According to PBEsol on HSE06 geometries, Sn on Ga's site with added H (charge 0; 1.1 Å into the amorphous InGa3Zn2O8 from the interface; nearest its centre are O at 1.1 Å, H at 1.9 Å and Sn at 1.9 Å) in a stack of all-amorphous Al2O3-on-InGa3Zn2O8 stack (remark: atoms' shifts narrowly missed their lab check; one small model of the interface) has a defect-induced initial-state O 1s core-level shift for one atom 1.1 Å from the defect center of 0.31 eV, a defect-induced initial-state Zn 2p core-level shift for one atom 2.0 Å from the defect center of 0.22 eV, a defect-induced initial-state O 1s core-level shift for one atom 2.4 Å from the defect center of -0.14 eV, a defect-induced initial-state O 1s core-level shift for one atom 2.5 Å from the defect center of 0.03 eV, a defect-induced initial-state Ga 2p core-level shift for one atom 2.5 Å from the defect center of -0.13 eV and a defect-induced O 1s XPS binding energy shift in the initial-state approximation for the one atom of the lower-valued of 2 types located 2.7 Å from the center of the defect of -0.02 eV. According to PBEsol on r²SCAN geometries, an O vacancy (4.1 Å into the orthorhombic Hf0.5Zr0.5O2 from the electrode's outer plane that the polarization points towards; nearest its centre are Zr at 2.0 Å, Zr at 2.0 Å and Hf at 2.2 Å) in a stack of orthorhombic Hf0.5Zr0.5O2 MIM structure with W(001) electrodes (remark: atoms' shifts narrowly missed their lab check; one small model of the interface) has a defect-induced initial-state O 1s core-level shift for one atom 3.6 Å from the defect center of 0.02 eV, a defect-induced initial-state O 1s core-level shift for one atom 3.7 Å from the defect center of -0.01 eV and a defect-induced initial-state Hf 4f core-level shift for one atom 3.7 Å from the defect center of -0.02 eV. At the PBEsol on HSE06 geometries level, interstitial H (charge 0; spin moment 1 μB; 1.3 Å into the amorphous SiO2 from the Si/SiO2 interface at the channel's upper face; nearest its centre are H at 0.0 Å, Si at 1.5 Å and O at 2.5 Å) in a stack of ZrO2-on-SiO2 dielectric stack on the (001) surface of silicon (remark: atoms' shifts narrowly missed their lab check; one small model of the interface) shows a defect-induced initial-state O 1s core-level shift for one atom 3.1 Å from the defect center of 0.03 eV, a defect-induced Si 2p XPS binding energy shift in the initial-state approximation for the one atom of the lower-valued of 2 types located 3.1 Å from the center of the defect of 0.02 eV, an initial-state ΔBE(Si 2p) due to the defect (single atom, higher ΔBE of 2 site types 3.1 Å from defect center) of 0.11 eV, a defect-induced initial-state Si 2p core-level shift for one atom 3.4 Å from the defect center of 0.02 eV, a defect-induced initial-state O 1s core-level shift for one atom 3.4 Å from the defect center of 0.05 eV and a defect-induced initial-state O 1s core-level shift for one atom 3.6 Å from the defect center of 0.07 eV. According to PBEsol on HSE06 geometries, an O vacancy with added F (charge +1; 3.5 Å into the amorphous InGaZnO4 from the interface; nearest its centre are F at 0.0 Å, Ga at 2.1 Å and Zn at 2.1 Å) in a stack of amorphous InGaZnO4 with an amorphous SiO2 overlayer (model #2) (remark: atoms' shifts narrowly missed their lab check; one small model of the interface) has an initial-state O 1s BE shift due to the defect for the atom with the highest of 3 distinct values 3.4 Å from its center of 0.43 eV, a defect-induced initial-state Zn 2p core-level shift for one atom 3.5 Å from the defect center of 0.27 eV and a defect-induced initial-state Ga 2p core-level shift for one atom 3.5 Å from the defect center of 0.29 eV. At the PBEsol on r²SCAN geometries level, Al on Ti's site (0.3 Å outside the electrode's outer plane; nearest its centre are Al at 0.0 Å, O at 1.8 Å and N at 2.1 Å) in a stack of amorphous Ta2O5 capacitor with TiN(001) electrodes and 5.2 excess O atoms per nm² (remark: atoms' shifts narrowly missed their lab check; one small model of the interface) shows a defect-induced initial-state O 1s core-level shift for one atom 1.8 Å from the defect center of -0.47 eV, a defect-induced N 1s core-level binding energy shift (initial-state approximation, mean of 4 atoms at 2.1 Å from the defect centre) of -0.21 eV, a defect-induced initial-state N 1s core-level shift for one atom 2.5 Å from the defect center of -0.13 eV, a defect-induced initial-state Ti 2p core-level shift for one atom 2.9 Å from the defect center of 0.05 eV, a defect-induced Ti 2p XPS binding energy shift in the initial-state approximation for the one atom of the lower-valued of 2 types located 3.0 Å from the center of the defect of -0.09 eV and an initial-state ΔBE(Ti 2p) due to the defect (single atom, higher ΔBE of 2 site types 3.0 Å from defect center) of -0.03 eV. According to PBEsol on HSE06 geometries, interstitial H (charge +1; 1.4 Å into the amorphous SiO2 from the interface at the Si face (0001) of 4H-SiC; nearest its centre are H at 0.0 Å, N at 1.0 Å and O at 1.9 Å) in a stack of SiO2/4H-SiC structure (polar faces) after nitridation (remark: atoms' shifts narrowly missed their lab check; one small model of the interface) has a defect-induced initial-state O 1s core-level shift for one atom 3.4 Å from the defect center of 0.87 eV and a defect-induced initial-state O 1s core-level shift for one atom 3.5 Å from the defect center of 0.79 eV. According to PBEsol on HSE06 geometries, interstitial H (charge +1; 1.4 Å into the amorphous SiO2 from the interface; nearest its centre are H at 0.0 Å, O at 1.0 Å and O at 2.1 Å) in a stack of o-HfO2(100) on a-SiO2 (remark: atoms' shifts narrowly missed their lab check; one small model of the interface) has a defect-induced initial-state O 1s core-level shift for one atom 1.0 Å from the defect center of 2.52 eV, a defect-induced initial-state O 1s core-level shift for one atom 2.1 Å from the defect center of 0.76 eV, a defect-induced initial-state Si 2p core-level shift for one atom 2.3 Å from the defect center of 1.13 eV, a defect-induced initial-state O 1s core-level shift for one atom 2.6 Å from the defect center of 0.48 eV, a defect-induced initial-state O 1s core-level shift for one atom 2.7 Å from the defect center of 0.38 eV and a defect-induced initial-state O 1s core-level shift for one atom 2.8 Å from the defect center of 0.28 eV. At the PBEsol on HSE06 geometries level, an O vacancy (charge +2; 0.3 Å into the amorphous ZrO2 from the interface; nearest its centre are O at 1.5 Å, Zr at 2.0 Å and Si at 2.1 Å) in a stack of amorphous ZrO2 on amorphous SiO2 (remark: atoms' shifts narrowly missed their lab check; one small model of the interface; includes a wider rearrangement of the stack; atoms move off their sites) shows a defect-induced initial-state O 1s core-level shift for one atom 1.5 Å from the defect center of 2.86 eV, a defect-induced initial-state Zr 3d core-level shift for one atom 2.0 Å from the defect center of 1.04 eV, a defect-induced initial-state Si 2p core-level shift for one atom 2.1 Å from the defect center of 1.59 eV, a defect-induced initial-state O 1s core-level shift for one atom 2.5 Å from the defect center of 0.85 eV, a defect-induced initial-state O 1s core-level shift for one atom 2.6 Å from the defect center of 0.92 eV and a defect-induced initial-state O 1s core-level shift for one atom 2.7 Å from the defect center of 0.99 eV. At the PBEsol on HSE06 geometries level, an N vacancy (charge +3; 1.3 Å into the GaN from the interface at the Ga face (0001) of GaN; nearest its centre are O at 0.2 Å, Ga at 1.8 Å and Ga at 2.0 Å) in a stack of SiO2/GaN (polar faces) (remark: atoms' shifts narrowly missed their lab check; one small model of the interface; includes a wider rearrangement of the stack; atoms move off their sites) shows a defect-induced initial-state O 1s core-level shift for one atom 0.2 Å from the defect center of 3.82 eV, a defect-induced initial-state Ga 2p core-level shift for one atom 1.8 Å from the defect center of 1.78 eV, a defect-induced initial-state Ga 2p core-level shift for one atom 2.0 Å from the defect center of 1.94 eV, a defect-induced initial-state Ga 2p core-level shift for one atom 2.1 Å from the defect center of 1.42 eV, a defect-induced initial-state Ga 2p core-level shift for one atom 2.2 Å from the defect center of 1.21 eV and a defect-induced initial-state O 1s core-level shift for one atom 2.4 Å from the defect center of 1.23 eV. At the PBEsol on HSE06 geometries level, a Si dangling bond (backed by three O) (charge 0; spin moment 1 μB; 1.2 Å into the amorphous SiO2 from the interface; nearest its centre are Si at 0.0 Å, O at 1.6 Å and O at 1.6 Å) in a stack of Si(111)–SiO2 interface model 2 (remark: atoms' shifts narrowly missed their lab check; one small model of the interface) shows a defect-induced initial-state O 1s core-level shift for one atom 3.8 Å from the defect center of 0.01 eV, a defect-induced Si 2p core-level binding energy shift (initial-state approximation, mean of 2 atoms at 3.9 Å from the defect centre) of 0.01 eV and a defect-induced initial-state O 1s core-level shift for one atom 3.9 Å from the defect center of 0.01 eV. At the PBEsol on HSE06 geometries level, an O vacancy with added 2 H (charge +4; 2.5 Å into the β-Ga2O3 from the interface; nearest its centre are O at 1.6 Å, Ga at 1.8 Å and O at 1.9 Å) in a stack of amorphous-Al2O3/β-Ga2O3(-201) stack (remark: atoms' shifts narrowly missed their lab check; one small model of the interface; the glass has partly ordered; includes a wider rearrangement of the stack; atoms move off their sites; the passivant doesn't stay bonded at the defect) shows a defect-induced initial-state O 1s core-level shift for one atom 1.6 Å from the defect center of 1.51 eV, a defect-induced initial-state Ga 2p core-level shift for one atom 1.8 Å from the defect center of 1.08 eV, a defect-induced initial-state O 1s core-level shift for one atom 1.9 Å from the defect center of 1.39 eV, a defect-induced initial-state O 1s core-level shift for one atom 2.1 Å from the defect center of 1.17 eV, a defect-induced initial-state O 1s core-level shift for one atom 2.5 Å from the defect center of 0.92 eV and a defect-induced initial-state O 1s core-level shift for one atom 2.8 Å from the defect center of 1.32 eV.